With HSE06, we obtain for SnSiO₄(010) (Cmmm) (12.9 Å film) an E_vac − E_CBM of 5.3 eV. Calculations on the (112̄0) face of SnSi₂ (tin silicide) (P3̄m1) (4.1 Å film, hydrogen-capped) with PBE yield an E_vac − E_CBM of 3.1 eV. With PBEsol+D3(BJ), we obtain for a 2D slab of Sn₂SSe₂Te (Pm) (1 layer) (remark: doubtful) an E_vac − E_CBM of 5.3 eV. With LDA, we obtain for the (101̄0) face of LiCaP (lithium calcium phosphide) (P6̄2m) (6.0 Å film) an E_vac − E_CBM of 2.6 eV. With PBE+D3(BJ), we obtain for a sheet of SnGeSe4 an E_vac − E_CBM of 5.6 eV. Calculations on a 2D slab of MgCd₂Cl₆ (magnesium cadmium chloride) (P3̄1m) (1 layer) with PBEsol+D3(BJ) yield an E_vac − E_CBM of 3.8 eV. With PBE, we obtain for the (010) surface of Ge2Sb2Te5 (Cm) (6.1 Å film) an E_vac − E_CBM of 3.8 eV. With vdW-DF2, we obtain for TiGeO₄(010) (Cmmm) (6.5 Å film) an E_vac − E_CBM of 6.4 eV.